DFT-PBEsol gives Sc5Ag4Al (space group P4/mmm, tetragonal) (remark: without LO-TO splitting) a highest zone-center phonon of 276 cm⁻¹. DFT-PBEsol predicts that Ba4SnGeBi4 (space group Cm) (+1.2% biaxial strain in the (010) plane) has a volume of 37.4 Å³ per atom. DFT-PBEsol predicts that Ag2Bi2ZrO4Se2 (space group I4/mmm) (-0.75% biaxial strain in the (001) plane) has an electron effective mass of 0.23 electron masses. DFT-HSE06 predicts that beta-Zn2V2O7 (space group C2/m, monoclinic) has a computed smallest direct gap of 4.188 eV and a hole mass (harmonic mean over directions) of 1.883 m_e. DFT-r2SCAN predicts that CsHSb2MoO9 (space group P21/c) has a mean distance from the Sb site to its 4 nearest neighbours of 1.956 Å. DFT-r2SCAN predicts that TiAu6Ag (space group C2/m, monoclinic) has a formation energy of -0.19 eV per atom. DFT-r2SCAN gives UIr3B2 (space group P6/mmm, hexagonal) (+1% uniaxial strain along [0001]) (remark: doubtful; without LO-TO splitting) a highest zone-center phonon of 612 cm⁻¹. r2SCANh predicts that Hf2ZrSn2Se10 (space group P-3m1, trigonal) has a computed band gap of 1.19 eV.